{"compound": "amorphous Al2O3 with 7.2×10¹⁴ OH/cm²", "system": "reaction SiMe2(nOct)(NMe2) → SiMe2(nOct)* + NMe2* (SiMe2(nOct)(NMe2) = (dimethylamino)dimethyl(octyl)silane), supercell area of 2.22 nm²", "method": "r2SCAN+rVV10", "remark": "one patch of a glass that a learned potential made; the slab has a lower form", "Bader charge of the reacting O atom at the transition state [e]": -1.55, "Bader charge of the reacting Al atom at the transition state [e]": 2.56, "Bader charge of the reacting Si atom at the transition state [e]": 2.95, "Bader charge of the reacting N atom at the transition state [e]": -1.48}
{"compound": "OH-covered amorphous SiO2 (4.1 nm⁻²)", "system": "etch step (*O)3SiF + HCl(g) → (*O)2SiClF + *OH (HCl breaking the Si-O back bond), initial first coordination shell of one Si: F at 1.58 Å and O at 1.60, 1.61, 1.63 Å, in-plane cell area 1.45 nm²", "method": "r2SCAN+rVV10", "remark": "one patch of a glass that a learned potential made; one site of one small amorphous model; the reference surface relaxed to a lower form; the surface is metastable, as it has a lower form", "Bader charge of the reacting O atom at the transition state [e]": -1.57, "Bader charge of the reacting Si atom at the transition state [e]": 3.32, "Bader charge of the reacting Cl atom at the transition state [e]": -0.69, "Bader charge of the reacting H atom at the transition state [e]": 0.64}
{"compound": "amorphous HfO2 with 6.7×10¹⁴ OH/cm²", "system": "reaction O-H* + Hf(NMe2)4 → O-Hf(NMe2)3* + HNMe2 (Hf(NMe2)4 = tetrakis(dimethylamido)hafnium) at a full inhibitor layer of iodoethane (bound by EtI → C2H5* + I*; 1.7 per nm²), less one molecule per cell,, supercell area of 1.19 nm²", "method": "r2SCAN+rVV10", "remark": "one patch of a glass that a learned potential made; other bonds change too", "Bader charge of the reacting O atom at the transition state [e]": -1.39, "Bader charge of the reacting H atom at the transition state [e]": 0.60, "Bader charge of the reacting Hf atom at the transition state [e]": 2.46, "Bader charge of the reacting N atom at the transition state [e]": -1.27}